{"formula": "Co5Al4Si", "sg": "P4/mmm", "xc": "DFT-r2SCAN", "remark": "the magnetic order is undecided", "net moment [μB per atom]": 0.17}
{"formula": "NiGaTe2", "sg": "C2/m", "xc": "r2SCAN+rVV10", "volume [Å³ per atom]": 24.6}
{"formula": "orthorhombic Zr3PtB3", "sg": "Amm2, no. 38", "xc": "DFT-r2SCAN", "volume [Å³ per atom]": 13.5}
{"formula": "monoclinic Ca2GeSiO6", "sg": "P21/c, no. 14", "xc": "DFT-r2SCAN", "density [g/cm³]": 4.72, "energy above competing phases [meV/atom]": 139, "cohesive energy [eV/atom]": 5.72}
{"formula": "orthorhombic Li8Ba4Fe4Al4As11P", "sg": "Cmm2, no. 35", "case": "double counting: fixed, bands: r2scan, kelvin: 600", "xc": "r2SCAN+DMFT at 600 K with a fixed double counting", "magnetic ions' share of the states at the poorer edge of the gap by DMFT, taken as 0 if there is no gap or a wide band sets it [%]": 0.00}
{"formula": "trigonal Ba2HfNbTe6", "sg": "P3, no. 143", "xc": "DFT-r2SCAN", "computed least direct gap [eV]": 0.19}
{"formula": "monoclinic Ni2SiO5", "sg": "C2/m, no. 12", "xc": "r2SCAN+U", "remark": "the magnetic order is undecided", "net moment [μB per atom]": 0.12}
{"formula": "rhombohedral CaSn6", "sg": "R-3m, no. 166", "xc": "DFT-r2SCAN", "bulk modulus [GPa]": 41}
{"formula": "tetragonal CdGeAs2 (cadmium germanium arsenide)", "sg": "P-4m2, no. 115", "xc": "DFT-r2SCAN", "volume [Å³ per atom]": 25.4}
{"formula": "triclinic Rb4NaGeO3(NH)(NH2)", "sg": "P-1, no. 2", "xc": "DFT-r2SCAN", "density [g/cm³]": 3.43, "energy above competing phases [meV/atom]": 24, "cohesive energy [eV/atom]": 3.40}
{"formula": "rhombohedral La3ScO6", "sg": "R-3, no. 148", "case": "(11-23) surface plane", "xc": "DFT-r2SCAN", "surface energy [J/m²]": 0.99}
{"formula": "cubic LiFeGe", "sg": "F-43m, no. 216", "xc": "DFT-r2SCAN", "net moment [μB per atom]": 0.00}
{"formula": "InAlB2O6", "sg": "C2/c", "xc": "DFT-r2SCAN", "energy of formation [eV per atom]": -2.57}
{"formula": "tetragonal NbFe4Al8", "sg": "I4/mmm, no. 139", "xc": "DFT-r2SCAN", "energy of formation [eV per atom]": -0.30}
{"formula": "HgNiSe2", "sg": "R-3m", "xc": "r2SCAN+rVV10", "net moment [μB per atom]": 0.00}
{"formula": "Ta2OsC", "sg": "P63/mmc", "xc": "DFT-r2SCAN", "bulk modulus [GPa]": 298}
{"formula": "Mo2SiO6", "sg": "Pnma", "xc": "the learned potential PET-MAD, at its own relaxed structure and not DFT's", "volume in a learned potential, at its own relaxed structure [Å³ per atom]": 11.26, "formation energy in a learned potential, at its own relaxed structures [eV per atom]": -2.312, "energy above rivals in a learned potential, at its own relaxed structures [meV per atom]": 102}
{"formula": "orthorhombic Fe3Co3Ga2", "sg": "Pmmm, no. 47", "case": "(010) surface plane", "xc": "DFT-r2SCAN", "surface energy [J/m²]": 2.13}
{"formula": "monoclinic SrZnO", "sg": "C2/m, no. 12", "xc": "DFT-r2SCAN", "net moment [μB per atom]": 0.00}
{"formula": "zinc-blende CdS", "sg": "F-43m", "case": "(110) surface", "lab value": "CdS (phase not stated): ionisation energy 6.7 eV (single crystal, (110) face, 1x1 surface)", "xc": "DFT-r2SCAN", "ionization potential [eV]": 6.25}
{"formula": "Ca5P3", "sg": "Pnma", "case": "(201) surface", "xc": "r2SCAN+rVV10", "remark": "perhaps lowered by a distortion", "surface energy [J/m²]": 0.93}
{"formula": "monoclinic MnRu2Se5", "sg": "P21, no. 4", "xc": "r2SCAN+rVV10", "volume [Å³ per atom]": 19.1}
{"formula": "monoclinic NiAl2ZrN4", "sg": "Pm, no. 6", "xc": "DFT-r2SCAN", "largest atomic moment [μB]": 1.50, "magnetisation [T]": 0.00, "size of the spin polarisation at Fermi level [%]": 48, "lead of parallel spins over the best other order [meV per magnetic atom]": -131}
{"formula": "Sn3O2", "sg": "P4/nmm", "xc": "r2SCAN+rVV10", "energy of formation [eV per atom]": -1.04}